Simulation summary

monoclinic Pt₂Ni₅(001) (C2/m, No. 12), 5.7 Å thick layer; hybrid DFT (HSE06) (remark: doubtful: the cells may be in different spin or electronic states, so their differences needn't come from the stated change); density of states within about 0.2 eV of the Fermi level 0.310 states/eV per atom; spin polarisation near the Fermi level -27.42 %; largest spin moment on one atom 1.168 μB
TiNb2Ru3 (P-3m1), (11-20) surface, 8.8 Å film; HSEsol (remark: doubtful); density of states within about 0.2 eV of the Fermi level 0.448 states/eV per atom
monoclinic Sb₆STe₈ (Cm, No. 8); r2SCAN+D3(BJ)-ATM; calculated widest gap near the Fermi level 0.516 eV; calculated gap between filled and empty levels 0.516 eV
orthorhombic BaIn(001) (Cmcm, No. 63), 8.2 Å thick layer; mTASK; density of states within about 0.2 eV of the Fermi level 0.466 states/eV per atom
Rh8Pt (I4/mmm); hybrid DFT (HSE06); calculated band gap 0.00 eV
orthorhombic Y₂PdCuAl₄ (Amm2, No. 38); DFT-LDA; density of states within about 0.4 eV of the Fermi level 0.362 states/eV per atom
AuAl₂ (purple gold), (311) surface slab, ≈13 Å thick, Al → Sn substitution at the outermost Al sites; HISS+SOC; calculated band gap 0.00 eV
cubic MgYCu₂ (Fm-3m, No. 225); M06-SX (remark: doubtful: the k-mesh, or the interpolation on it, may be too coarse); density of states within about 0.4 eV of the Fermi level 0.551 states/eV per atom
tetragonal BaCaMgAu₂ (I-4m2, No. 119), V_Ba (q = 0) defect, 25-atom simulation cell, with respect to the elemental phases; DFT (r2SCAN); formation energy 2.43 eV
monoclinic Cr₂TiO₄ (C2/c, No. 15); hybrid DFT (HSE06); calculated widest gap near the Fermi level 2.938 eV; calculated gap between filled and empty levels 2.938 eV; largest spin moment on one atom 3.169 μB
In4AlP3Sb2 (Imm2); DFT (PBEsol); formation energy -0.15 eV per atom
rhombohedral LiSnS₂ (R-3m, No. 166); r2SCAN+SOC; density of states within about 0.2 eV of the Fermi level 0.354 states/eV per atom; mean Fermi velocity 4.913 10⁵ m/s
La2Fe2CSi2 (C2/m); DFT (PBEsol); formation energy -0.65 eV per atom
monoclinic Ca₂GaGeAs (P2₁/m, No. 11); PET-OMAD-S (machine-learned potential); formation energy -0.70 eV per atom
LaAg2Zn (R-3m), (11-20) surface, 9.1 Å film; r2SCAN+SOC (remark: doubtful: it includes the strain energy of another functional's geometry); surface energy 0.96 J/m²
Zr3IrGa5 (P31m), neutral Ga vacancy (12-fold site), 27-atom cell; DFT (PBEsol); density of states within about 0.4 eV of the Fermi level 0.418 states/eV per atom